Simulation summary

Y2IrNi3 (No. 166)
functional: DFT (PBEsol)
remark: without LO-TO splitting
maximum zone-center phonon frequency (no LO-TO splitting): 267 1/cm

MgCdZnHgTe4 (Pmm2)
functional: DFT (r2SCAN)
B_0: 42 GPa

HfZr2N3 (No. 11)
functional: DFT (r2SCAN)
heat of formation: -1.9 eV/atom

Nb2PtPd3 (No. 25)
functional: SCAN
mean density of states in a window of roughly ±0.2 eV centred on E_F: 0.601 states/eV per atom

SrPdSb3 (No. 107)
functional: OFR2
volume: 27 A^3/atom

InGaSTe (P3m1)
functional: HSE06+D3(BJ)
calculated smallest direct gap: 0.258 eV

Cu2MnSbS4 (Fmm2), spins parallel
functional: WC
magnetic moment: 0.5 μB/atom

Na2UF6 (Immm)
functional: r²SCAN-L
magnetic moment: 0.2 μB/atom